Sr2PdO3 (Immm)
functional: r2SCAN
net magnetization: 0.00 μ_B/atom

YOs2B2 (Fddd)
functional: PBEsol
net magnetization: 0.00 μ_B/atom

Hf(HPO3)2 (P-3m1)
functional: r2SCAN
net magnetization: 0.00 μ_B/atom

NbTcO6 (R3)
functional: r2SCAN+rVV10
net magnetization: 0.00 μ_B/atom

Ac2ThN2 (P-3m1)
functional: r2SCAN
net magnetization: 0.29 μ_B/atom

Ba2SmInTe5 (Cmc2_1)
functional: r2SCAN+rVV10
remark: 4f moments left out
net magnetization: 0.00 μ_B/atom

Rh4GeSb2P (Pm)
functional: r2SCAN
net magnetization: 0.00 μ_B/atom

ThPt2Si2 (P4/nmm)
functional: r2SCAN
net magnetization: 0.00 μ_B/atom

BaAl2 (P4/nmm)
functional: r2SCAN
net magnetization: 0.00 μ_B/atom

MgIr3B2 (I-4m2)
functional: r2SCAN
net magnetization: 0.00 μ_B/atom

Pt5CdAs (P4/mmm)
functional: r2SCAN
net magnetization: 0.00 μ_B/atom

YSbO3 (R-3)
functional: HSE06+D3
net magnetization: 0.00 μ_B/atom

Zr2ON2 (Iba2)
functional: r2SCAN
net magnetization: 0.00 μ_B/atom

BaSbO2Br (P4/nmm)
functional: r2SCAN+rVV10
net magnetization: 0.00 μ_B/atom

CaLaNi4 (F-43m)
functional: r2SCAN+rVV10
net magnetization: 0.00 μ_B/atom

pyrite-type NiAs2 (Pa-3)
functional: r2SCAN
net magnetization: 0.00 μ_B/atom